First-principles data

crystal & symmetry & system & theory & result \\
\hline
ordered Si$_{0.5}$Ge$_{0.5}$ & #25 & (001) biaxial strain, ε = +1.5% & GFN1-xTB (tight binding) & frequency of the lowest Γ-point optical mode (negative values denote imaginary frequencies) 63.24 1/cm \\
ordered Hf$_{0.5}$Zr$_{0.5}$O$_2$ & #115 & uniaxial strain ∥ [110]: -0.8% & DFT-PBE & frequency of the lowest Γ-point optical mode (negative values denote imaginary frequencies) 60.85 1/cm; mean electronic dielectric constant ε$_∞$ 5.253; long-wavelength refractive index n$_∞$ averaged over polarisation directions 2.292 \\